Simulation summary

Within r²SCAN + Landauer transport, the fcc Cu(111)/Cl/fcc Cu(111) junction with 3 Cl atoms per nm² (bottom-to-top order, close-packed directions parallel, both leads aligned) (remark: this method missed its lab check on sharp joins of pure metals; an idealized interface) is found to have a specific resistance (resistance × area) of 0.393 fΩ m², an electron reflection coefficient R (mean) of 30.5 % and a Landauer conductance per unit area of 0.7754 ×10¹⁵ S/m².
Within r²SCAN + Landauer transport, the fcc Rh(111)/Si/fcc Rh(111) junction with 3.6 Si atoms per nm² (bottom-to-top order, close-packed directions parallel, both leads aligned) (remark: this method missed its lab check on sharp joins of pure metals; an idealized interface; it has moments that may be an artifact; a lower structure may exist) is found to have a specific resistance (resistance × area) of 0.239 fΩ m², an electron reflection coefficient R (mean) of 34.2 % and a Landauer conductance per unit area of 1.430 ×10¹⁵ S/m².
the Σ49 (9-14)[11-2] symmetric tilt grain boundary in fcc Al was studied in r²SCAN + Landauer transport (remark: this method missed its lab check), where its specific resistance (resistance × area) equals 0.374 fΩ m², its electron reflection coefficient R (mean) equals 34.7 % and its Landauer conductance per unit area equals 0.9279 ×10¹⁵ S/m².
Within LAK + Landauer transport, the Σ57 (445)[1-10] symmetric tilt grain boundary in CsCl-type RhAl (remark: the same calculation in r2SCAN missed its lab check on pure metals' clean boundaries; a lower structure may exist; may not be converged) is found to have a specific resistance (resistance × area) of 3.22 fΩ m², an electron reflection coefficient R (mean) of 56.7 % and a Landauer conductance per unit area of 0.1759 ×10¹⁵ S/m².
Within PBEsol + Landauer transport, the fcc-Ir(111)/melt-quenched-TiN/fcc-Ir(111) stack with a barrier of about 15 Å (energy minimum of 3 small configurations, bottom-up stacking, close-packed rows parallel, lead orientations aligned) (remark: the same calculation in r2SCAN missed its lab check on sharp joins of pure metals; a learned potential made the glass) is found to have a specific resistance (resistance × area) of 6.66 fΩ m², an electron reflection coefficient R (mean) of 92.8 % and a Landauer conductance per unit area of 0.1393 ×10¹⁵ S/m².
Within PBEsol + Landauer transport, the Σ31 (7-32)[11-2] symmetric tilt grain boundary in bcc Ta (remark: the same calculation in r2SCAN missed its lab check) is found to have a specific resistance (resistance × area) of 0.597 fΩ m², an electron reflection coefficient R (mean) of 51.6 % and a Landauer conductance per unit area of 0.8641 ×10¹⁵ S/m².
the Σ13 (510)[001] symmetric tilt grain boundary in bcc W was studied in PBEsol + Landauer transport (remark: the same calculation in r2SCAN missed its lab check), where its specific resistance (resistance × area) equals 0.733 fΩ m², its electron reflection coefficient R (mean) equals 41.3 % and its Landauer conductance per unit area equals 0.5630 ×10¹⁵ S/m².
the CsCl-type RuAl(110) / 7.9 C atoms per nm² / CsCl-type RuAl(110) junction (listed from the bottom up, close-packed rows parallel) was studied in LAK + Landauer transport (remark: the same calculation in r2SCAN missed its lab check on sharp joins of pure metals; an idealized interface; a lower structure may exist), where its specific resistance (resistance × area) equals 1.78 fΩ m², its electron reflection coefficient R (mean) equals 70.7 % and its Landauer conductance per unit area equals 0.3970 ×10¹⁵ S/m².
Within r²SCAN + Landauer transport, the O-decorated interface (3.2 O/nm²) between two Si-terminated fluorite NiSi2(111) crystals (listed bottom first, close-packed rows parallel across the junction, the two leads twinned) (remark: this method missed its lab check on sharp joins of pure metals; an idealized interface) is found to have a specific resistance (resistance × area) of 6.35 fΩ m², an electron reflection coefficient R (mean) of 78.4 % and a Landauer conductance per unit area of 0.1235 ×10¹⁵ S/m².
Within PBEsol + Landauer transport, the (031) twin boundary in C54 TiSi2 (with a the shortest axis and c the longest) (remark: the same calculation in r2SCAN missed its lab check on pure metals' clean boundaries) is found to have a specific resistance (resistance × area) of 1.56 fΩ m², an electron reflection coefficient R (mean) of 48.8 % and a Landauer conductance per unit area of 0.3125 ×10¹⁵ S/m².
the (10-15)[1-210] symmetrical tilt boundary in hexagonal close-packed ruthenium was studied in r²SCAN + Landauer transport (remark: this method missed its lab check; may not be converged), where its specific resistance (resistance × area) equals 0.693 fΩ m², its electron reflection coefficient R (mean) equals 54.7 % and its Landauer conductance per unit area equals 0.7893 ×10¹⁵ S/m².
Within PBEsol + Landauer transport, the Σ3 (441)/(225)[1-10] asymmetric tilt grain boundary in fcc Ir (remark: the same calculation in r2SCAN missed its lab check) is found to have a specific resistance (resistance × area) of 0.277 fΩ m², an average electron reflection coefficient, incident from the (441) grain of 35.6 %, an average electron reflection coefficient, incident from the (225) grain of 36.4 % and a Landauer conductance per unit area of 1.299 ×10¹⁵ S/m².